DFT results

1. orthorhombic silicon monoselenide [Cmc21]: r2SCAN meta-GGA formation energy -0.34 eV atom⁻¹
2. tetragonal Ba3Zr2O7 [I4/mmm]: r2SCAN meta-GGA r2SCAN-BTE κl ∥ a at 300 K 3.86 W/m-K, b-axis κl at T = 300 K obtained by solving the BTE with the r²SCAN functional 3.86 W/m-K, c-axis lattice thermal conductivity at 300 K from the Boltzmann transport equation with r2SCAN 2.06 W/m-K, phonon mean free path at 50% cumulative lattice thermal conductivity at 300 K (BTE, r2SCAN) 4.4 nm, lattice contribution to the thermal conductivity at 300 K (directional average, single isotope per element, r2SCAN + BTE) 3.27 W/m-K, relative weight of four-phonon processes in the scattering of heat-conducting phonons at 300 K (r2SCAN Boltzmann transport) 19.4 %
3. orthorhombic Y4O4S3 [Amm2]: Boltzmann equation in r2SCAN proportion of κL due to wave-like phonon tunnelling at 300 K (Boltzmann equation, r2SCAN) 3.76 %, max-to-min anisotropy ratio of the phonon thermal conductivity at 300 K from r²SCAN BTE calculations 2.51, lattice thermal conductivity along the least conductive direction at 300 K (BTE, r2SCAN) 3.82 W/m-K, r2SCAN Boltzmann-equation mean phonon linewidth relative to frequency at 300 K 1.44 %, κl,avg at T = 300 K (r²SCAN) 7 W/m-K
4. monoclinic Ni3Ge4 [C2/m]: r2SCAN, harmonic highest frequency in the r²SCAN phonon dispersion 307 cm^-1, ω_min at cell-doubling q-points (r2SCAN, negative if imaginary) 55 cm^-1, r2SCAN ratio of the top to the bottom of the first phonon gap (1 if gapless) 1.03, single-axis r.m.s. atomic displacement √⟨u²⟩ of Ge at T = 0 K (r2SCAN meta-GGA) 0.0411 Å, mean vibration frequency of germanium atoms with the r²SCAN meta-GGA 161 cm^-1, Ge-sublattice mean force constant at the r2SCAN level 125 N/m